Calculated properties

Calculations on Sn6Co4Y (001) (I-42m) (9.3 Å film) with r2SCAN yield a work function of 4.74 eV. With HSE06, we obtain for CoMgB (101) (P4/nmm) (11.9 Å film) a work function of 4.76 eV. With HSE06, we obtain for a thin film exposing the (100) face of NiPt3 (about 8 Å thick, with Co for the outermost Ni) (remark: doubtful) a work function of 5.21 eV. With HSE06, we obtain for Mo6V (0001) (R-3m) (18.8 Å film) a work function of 3.96 eV. Calculations on a thin film exposing the (101) face of Ga10PdLa2 (about 13 Å thick (on the ordered crystal's own axes), with In for the outermost Ga) with HSE12s yield a work function of 4.00 eV. Calculations on BiInRh (110) (F-43m) (6.8 Å film) with HSE06 yield a work function of 4.32 eV. With PBEsol, we obtain for GaScY (100) (P4/nmm) (12.7 Å film) a work function of 3.10 eV. With PBEsol, we obtain for the (10-10) surface of Mg3Ir2PtIn3 (P-62m) (19.7 Å film) a work function of 4.17 eV. Calculations on Ni2SrSi (100) (Pmmn) (4.0 Å film) with LDA yield a work function of 3.59 eV. With r2SCAN, we obtain for the (0001) surface of C40 TiSi2 (P6222) (10.9 Å film) a work function of 3.72 eV. When TiSi2 (Fddd) is measured, the work function is 3.95 eV. Calculations on NbTaN2 (11-20) (P-6m2) (5.9 Å film) with vdW-DF-cx yield a work function of 3.96 eV. Calculations on the (010) surface of Fe2PtNi4 (Cm) (5.1 Å film) with r2SCAN yield a work function of 4.43 eV.